Computed values

formula  symmetry  system  functional  bulk modulus [GPa]
Cu2W3Ta  #65  -  MACE-MPA-0 (machine-learned potential)  209
PtSn3SSe7  #8  -  r2SCAN+rVV10  36
Sn6S5  C2/m  -  PET-OMat-S (machine-learned potential)  34
ZnCu2GeS3Te  #1  P1 configuration, 42% heteroatomic pairs  PET-OMat-S (machine-learned potential)  62
FeMnNi2  #25  -  MACE-MPA-0 (machine-learned potential)  153
Ti5Ni3  Im-3m  -  DFT (PBEsol)  154
HfTiGe2O8  C2/m  -  MACE-MPA-0 (machine-learned potential)  194
Pt4FeZr  #216  -  EAM (force field)  204